Computed values

Cs₂KTl₃Cl₆ (#12) was studied in r2SCAN+rVV10, where its energy above the convex hull equals 38 meV per atom, its atomization energy per atom equals 3.18 eV atom⁻¹, its theoretical density equals 4.66 g/cc and its spin-orbit-corrected formation energy per atom equals -1.688 eV atom⁻¹.